Within r²SCAN+rVV10, Sn₆TeS₈ [Cm] is found to have a formation energy of -0.47 eV/atom.
A (100) slab of Cd₅Se₄Te [I4̄] (9.7-Å-thick slab) was studied in hybrid DFT (HSE06), where its ionization energy equals 6.01 eV.
Within DFT (r2SCAN), a (101) slab of GaRhSr [P4/nmm] (11.2-Å-thick slab) is found to have a surface energy of 1.06 J/m2.
Within hybrid DFT (HSE06), Si₃CN₄ [Pm] is found to have a volume of 10.5 Å³/atom.
Within hybrid DFT (HSE06), a (010) slab of GaScN₂ [Cm] (8.4-Å-thick slab) is found to have a mean distance to the nearest neighbour of 1.934 Å, a distance between the film's outermost nuclei of 6.933 Å and a shortest distance between two atoms of 1.812 Å.
The (100) surface of La2Ni2Sn [P4/mbm] (3.7 Å film) was studied in DFT (r2SCAN), where its work function equals 2.32 eV.
Within hybrid DFT (HSE06), the (10-10) surface of MgYAl [P63/mmc] (17.4 Å film) is found to have a work function of 3.61 eV.
A C_{N} center (site 3 of 3) in AlIn₄N₅ [I4̄m2] (substituted fraction x = 1/25) was studied in DFT-PBEsol, where its net spin moment of the cell equals 0.999 μB and its largest spin moment on one atom equals 0.296 μB.
Within DFT (LDA), a neutral Va_{V} center (site 3 of 7) in CoV₁₅ [Cmmm] (32-atom cell, Co-rich growth conditions) (remark: doubtful: it includes the strain energy of another functional's geometry) is found to have a formation energy of 2.64 eV.
A Pb_{In} center (site 3 of 5) in SnIn₁₂Ca₃ [P4/mmm] (substituted fraction x = 1/24) was studied in DFT (r2SCAN), where its lattice constant a equals 4.650 Å, its lattice constant c equals 19.41 Å, its mean distance from the doped site to its 12 nearest neighbours equals 3.372 Å and its change in volume per atom equals 0.703 %.
Within RS-DDH, Ga2SeS [R-3m] is found to have a calculated widest gap near the Fermi level of 2.029 eV and a calculated gap between filled and empty levels of 2.029 eV.
The (100) surface of LaCoGe3 [I4mm] (8.6 Å film) was studied in DFT-PBEsol, where its density of states within about 0.2 eV of the Fermi level equals 0.580 states/eV per atom.
Within PET-MAD-S 1.6 (machine-learned potential), a (101̄0) slab of SnAu₃Sc₄ [R3̄m] (5.6-Å-thick slab) is found to have a surface energy of 1.20 J/m2.
Within HISS, a neutral Ba_{K} center in V₂MnBaK₂O₈ [P3̄m1] (28 atoms/cell) is found to have a calculated gap between filled and empty levels of 2.921 eV, a net spin moment of the cell of 11 μB and a largest spin moment on one atom of 4.404 μB.
Within hybrid DFT (HSE06), a Sn_{In} center in InPO₄ [I4₁/amd] (substituted fraction x = 1/6) is found to have a calculated widest gap near the Fermi level of 2.796 eV and a calculated gap between filled and empty levels of 0.000 eV. In experiments on undoped InPO4 (Cmcm), the band gap is 3.8 eV.
Within hybrid DFT (HSE06), a Ni_{Pd} center (12-fold site) in Pd₅YSi [P4/mmm] (substituted fraction x = 1/20) is found to have a density of states within about 0.4 eV of the Fermi level of 0.135 states/eV per atom.
Zn₃Au₂Rh [P4/mmm] was studied in HSE03, where its density of states within about 0.4 eV of the Fermi level equals 0.216 states/eV per atom.
Within SOGGA11, MnO [P-62m] is found to have a density of states within about 0.4 eV of the Fermi level of 0.581 states/eV per atom and a largest spin moment on one atom of 4.350 μB. In the lab, MnO (Fm-3m) shows an ordered moment of 4.58 μB (for Mn).
Within DFT-PBEsol, Y₃Se₂ [R3̄m] is found to have a density of states within about 0.2 eV of the Fermi level of 0.934 states/eV per atom.
Within BEEF-vdW, a Ge_{Ga} center in GaPt₃O₈ [R3̄m] (substituted fraction x = 1/4) (remark: doubtful: it includes the strain energy of another functional's geometry) is found to have a substitution energy of -0.71 eV.
Within hybrid DFT (HSE06), Zr₄ScN₄ [I4/m] (remark: doubtful: it includes the strain energy of another functional's geometry) is found to have a formation energy of -1.71 eV/atom.
The (100) surface of Y2Ag2Sn [P4/mbm] (3.8 Å film) was studied in hybrid DFT (HSE06), where its work function equals 3.62 eV.
A (112̄0) slab of GaAuZr [P6̄m2] (4.3-Å-thick slab) was studied in hybrid DFT (HSE06), where its work function equals 4.28 eV.
CoRhSrSi₂ [I4̄m2] was studied in vdW-DF3-opt2, where its density of states within about 0.4 eV of the Fermi level equals 0.453 states/eV per atom.